crystal; symmetry; case; theory; remark; result
Ca2ZrFeO6; Fm-3m, cubic; with the lattice vectors of Ba2ZrFeO6; vdW-DF; -; magnetization M 0.3 Bohr magnetons per atom
SnNbS3Se; P3m1, trigonal; -; LAK; doubtful: it includes the strain energy of another functional's geometry; formation energy from the elements -0.7 eV/atom
ScAl3N4; R3m, rhombohedral; -; AM05; -; "direction-averaged optical dielectric constant 5.391; polarization-averaged long-wavelength refractive index 2.322; n_e − n_o -0.055"
CaLaFe2C2; Imma, orthorhombic; -; HSEsol; -; calculated band gap 0.0 eV
Y2C; Cmcm, orthorhombic; -; PET-OMAD-S (machine-learned potential); -; formation energy from the elements -0.3 eV/atom
MgPtTe; F-43m, cubic; -; LDA; -; "density of states N(E) averaged over approximately E_F ± 0.2 eV 0.161 states/eV per atom; Fermi velocity averaged over the Fermi surface 6.469 10⁵ m/s"
Si2SnGe; Cc, monoclinic; +1% uniaxial deformation along [001]; LAK; -; "strain energy 1.015 meV/atom; uniaxial stress σ (positive in tension) 1.317 GPa"
Ti6PdSn; Pm-3, cubic; -; GGA-PBEsol; without LO-TO splitting; ω_max(Γ) 316 cm-1
Ni3Zn3Al; R-3m, rhombohedral; -; HSE; doubtful; density of states N(E) averaged over approximately E_F ± 0.2 eV 0.261 states/eV per atom
SrLaCu2Sb2; P-3m1, trigonal; -; vdW-DF-cx; -; formation energy from the elements -0.7 eV/atom
In2SiS; R-3m, rhombohedral; -; GGA-PBEsol; -; volume 21 Å³/atom
Mo; -; -0.5% uniaxial deformation along [110]; spline MEAM (force field); -; "strain energy 0.339 meV/atom; uniaxial stress σ (positive in tension) -1.369 GPa"